Calculated properties

Calculations on a 3-atom Co cluster on α-cristobalite SiO2(101) with 4.9 F per nm² (lowest flat-lying form) with r2SCAN+rVV10 (remark: the flat form isn't level) yield a shortest Co-Co distance within the cluster of 2.18 Å, a shortest distance to a surface O atom of 1.94 Å, a net Bader charge on the cluster of 0.65 e, a net Hirshfeld spin moment on the cluster of 5.1 μB and an adhesion energy against the free cluster frozen in this shape (positive if bound) of 1.09 eV.
Calculations on a 4-atom Co cluster on bare GaN(10-10) (lowest flat-lying form) with r2SCAN+rVV10 (remark: the flat form isn't level) yield a shortest Co-Co distance within the cluster of 2.26 Å, a shortest distance to a surface N atom of 1.94 Å, a net Bader charge on the cluster of 0.96 e, a net Hirshfeld spin moment on the cluster of 7.9 μB and an adhesion energy against the free cluster frozen in this shape (positive if bound) of 7.45 eV.
Calculations on a 2-atom Co cluster on Si(111), with one CH3 on each top Si atom (lowest flat-lying form) with r2SCAN+rVV10 (remark: may include a change of the surface itself; an atom lies within the surface; the flat form isn't level) yield a shortest Co-Co distance within the cluster of 2.65 Å, a shortest distance to a surface Si atom of 2.25 Å, a net Bader charge on the cluster of -0.15 e, a net Hirshfeld spin moment on the cluster of 1.7 μB and an adhesion energy against the free cluster frozen in this shape (positive if bound) of 5.32 eV.
With PBEsol, we obtain for a 4-atom Co cluster on Ti(0001) (lowest heaped or upright form) (remark: includes a change of the slab's own moment; the program warned about an electronic state; the slab's magnetism may be an artefact) a shortest Co-Co distance within the cluster of 2.26 Å, a shortest distance to a surface Ti atom of 2.26 Å, a net Hirshfeld spin moment on the cluster of 3.1 μB and an adhesion energy against the free cluster frozen in this shape (positive if bound) of 11.46 eV.
With r2SCAN+rVV10, we obtain for Co_5 cluster adsorbed on Ta(110) (most stable structure that is 3D or stands on the surface) a shortest Co-Co distance within the cluster of 2.31 Å, a shortest distance to a surface Ta atom of 2.44 Å, a net Bader charge on the cluster of -1.76 e, a net Hirshfeld spin moment on the cluster of 8.5 μB and an adhesion energy against the free cluster frozen in this shape (positive if bound) of 12.74 eV.
Calculations on Co_2 cluster on the clean MgO(100) surface (most stable flat-lying geometry) with r2SCAN+rVV10 yield a shortest Co-Co distance within the cluster of 2.18 Å, a shortest distance to a surface O atom of 1.94 Å, a net Bader charge on the cluster of -0.20 e, a net Hirshfeld spin moment on the cluster of 4.0 μB and an adhesion energy against the free cluster frozen in this shape (positive if bound) of 2.09 eV.
Calculations on Co_4 on TiN(111) whose next N layer is fully replaced by F (most stable flat-lying geometry) with r2SCAN+rVV10 (remark: an idealized termination) yield a shortest Co-Co distance within the cluster of 2.28 Å, a shortest distance to a surface F atom of 2.15 Å, a net Bader charge on the cluster of 0.45 e, a net Hirshfeld spin moment on the cluster of 9.5 μB and an adhesion energy against the free cluster frozen in this shape (positive if bound) of 0.69 eV.
Calculations on adsorbed Co cluster of size n = 4 on Co(0001) (most stable structure that is 3D or stands on the surface) with RPBE yield a shortest Co-Co distance within the cluster of 2.31 Å, a shortest distance to a surface Co atom of 2.36 Å, a net Bader charge on the cluster of 0.20 e, a net Hirshfeld spin moment on the cluster of 8.1 μB and an adhesion energy against the free cluster frozen in this shape (positive if bound) of 7.07 eV.
Calculations on Co_6 cluster on monolayer WS₂ (most stable flat-lying geometry) with r2SCAN+rVV10 yield a shortest Co-Co distance within the cluster of 2.33 Å, a shortest distance to a surface S atom of 2.20 Å, a net Bader charge on the cluster of 1.05 e, a net Hirshfeld spin moment on the cluster of 12.0 μB and an adhesion energy against the free cluster frozen in this shape (positive if bound) of 4.37 eV.